First-principles data

We ran r²SCAN on HfCdBi (P4/nmm) and found that its ρ_calc is 11.17 g/cm3, its cohesive energy (E_coh) is 3.41 eV/atom and its N(EF) is 0.396 per eV per atom.